r²SCAN run on BaZnO2 (P3121, trigonal), -3.6% strain along [0001], no Poisson relaxation finished: static k value = 12.3
r²SCAN run on MgNb2S6 (C2/m, monoclinic), in the unit cell of MgV2S6 finished: static k value = 14.8